DFT results

Hf3Zn3N (space group Fd-3m), platinum at the zinc position (6-fold site), 1 of 12 replaced; GGA-PBEsol; near-Fermi-level density of states (DOS, window half-width ≈ 0.4 eV): 0.559 states/eV per atom
TlCuHfS3 (space group Cmcm), (110) facet, 7.1 Å thick film; HSE; CBM depth below vacuum: 3.23 eV
gamma-Nb4N3, magnesium at the niobium position (5-fold site), with 25% magnesium; LDA (VWN); near-Fermi-level density of states (DOS, window half-width ≈ 0.4 eV): 0.319 states/eV per atom
RbAg3Se2 (space group C2/m), (100) facet, 15.0 Å thick film; HSE; theoretical minimum direct band gap: 0.852 eV
ScPd7As2 (space group I4/mmm), neutral palladium vacancy (10-fold site), 30-atom host supercell; GGA-PBEsol; near-Fermi-level density of states (DOS, window half-width ≈ 0.4 eV): 0.380 states/eV per atom
Cr2PtRh5 (space group P4/mmm), large pair separation; r2SCAN-L; near-Fermi-level density of states (DOS, window half-width ≈ 0.4 eV): 1.077 states/eV per atom; spin polarization around the Fermi energy: 29.42 %; M_tot per cell: 6.788 μB; maximum spin magnetic moment on a single atom: 2.383 μB
ordered Hf0.5Zr0.5Au (space group P4mm), neutral gold vacancy (next to 8 Au, 4 Hf and 2 Zr), 32-atom simulation cell, with respect to the elemental phases; r²SCAN; defect formation enthalpy ΔH_f: 2.09 eV
ScF3 (space group R-3c), neutral Sc vacancy, 32-atom cell; MS1; M_tot per cell: 3.001 μB; maximum spin magnetic moment on a single atom: 0.855 μB
Pt2Si (space group P31m), ruthenium at the platinum position (11-fold site), 1 of 18 replaced; GGA-PBEsol; energy of substitution: 0.77 eV
RbLiTeCl6 (space group P312), neutral native lithium interstitial, 27-atom simulation cell, with respect to the elemental phases; HSE (remark: doubtful: it includes the strain energy of another functional's geometry); defect formation enthalpy ΔH_f: -1.04 eV
GdNiO3 (space group R-3c), nitrogen at the oxygen position, with 8.33% nitrogen; HSE (remark: doubtful: the cells may differ in a second way, such as a distortion that only some of them made, so their differences needn't come from the stated change); near-Fermi-level density of states (DOS, window half-width ≈ 0.4 eV): 0.069 states/eV per atom
NaScPb2O6 (space group R3), indium at the lead position (site 1 of 2), 1 of 6 replaced; r²SCAN; theoretical maximum gap around the Fermi energy: 1.042 eV; theoretical electronic gap between occupied and empty levels: 0.000 eV
Mn2Fe2Co (space group R3m), (11-20) facet, 4.8 Å thick film; HISS (remark: doubtful); work function Φ: 3.84 eV
Cs2Sb2Al2O7 (space group P-3m1); PET-OMat-S (machine-learned potential); cell volume per atom: 20.6 A^3/atom
Zr2NbTe6 (space group C2/m); vdW-DF2; cell volume per atom: 34.5 A^3/atom
Na2AlGaP2H2 (space group Cm); GGA-PBEsol; harmonic mean of the directional hole effective masses: 0.660 m_0; E_mix (ref. NaAlPH and NaGaPH, both P63mc): 1.733 meV/atom
Ta2WMoC4 (space group P3m1); GGA-PBEsol; near-Fermi-level density of states (DOS, window half-width ≈ 0.4 eV): 0.481 states/eV per atom
Zr10Ti2PdIn3 (space group Pmm2), large pair separation; PET-OMAD-S (machine-learned potential); E(pair) − E(isolated defects): -0.153 eV
HfV2Ga4 (space group I4/mmm), (101) facet, 12.0 Å thick film; GGA-PBEsol; γ_surf: 1.73 J m-2
MgPd8 (space group I4/mmm); EAM (force field); lowest optical-branch frequency at the BZ center (negative for an imaginary mode): 89.87 cm^-1
K2Al2O3F2 (space group C2/m), phosphorus at the oxygen position (4-fold site), 1 of 12 replaced; r2SCAN+D4 (remark: doubtful: it includes the strain energy of another functional's geometry); energy of substitution: 6.79 eV
K2VCl3F (space group Immm), (010) facet, 9.8 Å thick film; r²SCAN (remark: not the ground state); CBM depth below vacuum: 2.00 eV
Cs2KMoBr4Cl2 (space group I4/mmm); HSE; electron effective mass m*: 0.75 m_0
La5In3 (space group I4/mcm), (101) facet, 11.0 Å thick film; HSE; work function Φ: 3.14 eV